compound; symmetry; case; theory; remark; result
bare β-Si3N4 (0001) surface; -; "C atom (in C3H9Si; bonded to 3 H and Si, and to Si of the surface) of the adsorbed product of the step SiMe3(NMe2) → SiMe3* + NMe2*, coverage 0.67 per nm²"; PBEsol ΔSCF on r2SCAN+rVV10 geometries; "its lab check passed, but had no case like this; the surface is metastable, as it has a lower form; the product may have lower forms"; C 1s XPS peak position on a binding-energy scale zeroed at the adsorbate-free surface's vacuum level and calibrated with one measured line 290.43 eV
Ni; Fm-3m; interstitial Cl, ferromagnetic, under 1 bar of Cl2, if no compound forms; r2SCAN on rescaled RPBE geometries; "not checked against measurements; this functional tends to overestimate metals' moments"; "log₁₀ ceq (dissolved Cl atoms per host atom, T = 100 °C) -73.8; log₁₀ ceq (dissolved Cl atoms per host atom, T = 400 °C) -43.1; log₁₀ ceq (dissolved Cl atoms per host atom, T = 800 °C) -28.8"
an isolated pair of neutral Al and Sn atoms; -; lowest electronic state found, relative to the separate atoms; scalar-relativistic r2SCAN; "not checked against measurements; the basis may hold a barely bound electron too tightly"; potential energy of interaction with the atoms 0.4 Å apart 2314.8 eV
perovskite-phase PbTiO3; -; (001) film at +2% biaxial strain, space group Amm2; PBEsol; not checked against measurements; "softest optical mode frequency at Γ (20 atoms per cell, LO-TO splitting not included) 38 cm-1; ω_max(Γ) (optical modes, 20-atom cell, no LO-TO splitting) 784 cm-1"
anatase titania; I41/amd, #141; germanium incorporated on the titanium sublattice (GeTi), with the pure elements as reservoirs; r2SCAN with HSE06 band edges; not checked against measurements; "defect formation enthalpy with the Fermi energy at midgap 4.88 eV; equilibrium charge state for a mid-gap Fermi level 0.00 e"
hcp Ti bicrystal boundary of symmetric tilt type, GB plane (22-43), tilt axis [1-100]; -; -; LDA + Landauer transport; "the same calculation in r2SCAN missed its lab check; its magnetic state is unsure"; "spin-up RA product 4.97 fΩ m²; specific resistance, ↓ spin channel only 4.97 fΩ m²"
InGaZnO4; P2/m; Zn on Ga's site, Ga and Zn ordered in rows, charge 0, spin 1/2, about Cs symmetry, nucleus: Ga with 5 O at 1.88 to 2.00 Å, 1.94 Å from the atom with the most spin; PBEsol on HSE06 geometries; the isotropic part lacks core polarization; "A_iso(⁶⁹Ga) -45.0 MHz; Ga-69 dipolar hyperfine constant A_dip (A∥ = A_iso + 2A_dip) 0.05 MHz"
dried amorphous SiO2 with strained, exposed Si sites, 1.4 free OH/nm² and adsorbed AlCl3; -; coverage 0.69 per nm², intact; r2SCAN+rVV10; "one small patch, and a learned potential made the glass; the surface is metastable, as it has a lower form; at best metastable, as a reacted form is lower in r2SCAN+rVV10"; "shortest bond from adsorbate Al to surface O 1.91 Å; largest adsorption-induced change in Al-Cl bond length 0.050 Å"
reaction Ru(acac)3* + H* → Ru(acac)2* + Hacac* on Ru(10-15); -; Hacac: acetylacetone (enol), acac: acetylacetonate; harmonic transition-state theory on rev-vdW-DF2; "this method missed its lab check on barriers; a lower path, on which other bonds change too, may exist; the barrier may be far too high, as the path may not begin at the reactant's lowest pose; only an estimate, as no saddle converged"; "base-10 logarithm of the per-site forward rate constant in s⁻¹ at 200 °C and unit coverages -5.9; base-10 logarithm of the per-site forward rate constant in s⁻¹ at 300 °C and unit coverages -2.6; base-10 logarithm of the per-site forward rate constant in s⁻¹ at 400 °C and unit coverages -0.3; log10 of the reverse rate coefficient in s⁻¹ per surface site at 300 °C, for unit coverages of the reacting species -11.6"
gas-phase ion-pair formation e⁻ + Ta(NtBu)Br → Ta(NtBu)⁺ + Br⁻ + e⁻; -; -; r2SCAN-D4//ωB97X-D3(BJ); "not checked against measurements; a ground state's spin is unsure"; thermodynamic threshold energy at 0 K 7.51 eV
polar orthorhombic (Pca21) ZrO2 with In on 3.12% of the cation sites and Nb on 3.12% of the cation sites; -; stress-free, one quasi-random Zr30InNbO64 cell, single domain, axis 1 the long one and 3 along the polarization as counted from fluorite; LDA; not checked against measurements; "C11 393 GPa; C22 389 GPa; C33 369 GPa; C23 132 GPa; C13 125 GPa; C12 162 GPa"
diamond cubic silicon; -; tin–vacancy pair (VSi–SnSi), charge -1, spin 1/2, about C2h symmetry, nucleus: Si with 3 Si at 2.34 to 2.40 Å and 1 Sn at 2.81 Å, 3.8 Å from the atom with the most spin, mean of 2 alike; HSE06; "sensitive to the k-mesh; rough, as it's sensitive to the k-mesh; the isotropic part lacks core polarization"; "isotropic hyperfine constant a(²⁹Si) 64.8 MHz; anisotropic ²⁹Si hyperfine constant b (A∥ = a + 2b) 4.79 MHz"